With DFT (PBEsol), we obtain for IGZO (space group No. 160) (ε_[11-20] = -4.5%, uniaxial) an energy relative to the unstrained cell of 12.60 meV/atom and a uniaxial stress, positive in tension of -7.802 GPa.
With r2SCAN meta-GGA, we obtain for CN3NbV3 (space group No. 156) a phonon-limited resistivity at 300 K of 29.8 μΩ cm.
With r2SCAN meta-GGA, we obtain for AsC2PTi4 (space group No. 187) a calculated band gap of 0.00 eV.
Calculations on AgSe2Y (space group No. 164) with HSE06 hybrid DFT yield a lowest optical phonon at the zone centre (negative if imaginary) of 33.06 cm⁻¹.
With r2SCAN meta-GGA, we obtain for FeMn2Zn (space group No. 216) a magnetic moment of 2.51 μB per atom.
Calculations on ZrAlGe (space group P-62m) with DFT-LDA yield a calculated band gap of 0.00 eV.
With r2SCAN meta-GGA, we obtain for L12 Pd3Ti (space group No. 221) (under biaxial strain of -1% in the (001) plane) a calculated band gap of 0.00 eV.
With SCAN, we obtain for AsLiRhY (space group No. 216) a calculated smallest direct gap of 0.324 eV.
Calculations on Pd3Rh (space group No. 221) with vdW-DF2 yield a calculated band gap of 0.00 eV.
With r2SCAN+D3(BJ)-ATM, we obtain for scheelite-type strontium molybdate a mean electronic relative permittivity of 3.483, a long-wavelength refractive index (mean over directions) of 1.866 and a birefringence (extraordinary less ordinary index) of 0.003. As measured, SrMoO4 (I41/a) has a refractive index of 1.94 (scheelite, single crystal).
Calculations on CdLiNaO2 (space group No. 156) (under biaxial strain of -1.5% in the (11-20) plane) with r2SCAN meta-GGA yield a strain normal to the (11-20) plane of 1.153 %.
Calculations on ZnPbP2 (space group I-42d) with PBEsol0 yield a calculated band gap of 1.02 eV.
Calculations on AlCl6Cs2Li (space group No. 225) (+2.25% biaxial (111) strain at constant perpendicular cell length) with PET-OMAD-S+D3(BJ) (machine-learned potential) yield a lowest optical phonon at the zone centre (negative if imaginary) of 58.08 cm⁻¹.
With Stillinger-Weber (force field), we obtain for Cd4STe3 (space group No. 38) a volume of 31.5 Å³ per atom.
Calculations on CdI6Sn2 (space group No. 12) (+1% uniaxial deformation along [100], cell otherwise fixed) with r2SCAN+rVV10 (remark: without LO-TO splitting) yield a highest zone-center phonon of 140 cm⁻¹.
With r2SCAN meta-GGA, we obtain for Ge3Sn5 (space group No. 1) (remark: without LO-TO splitting) a highest zone-center phonon of 217 cm⁻¹.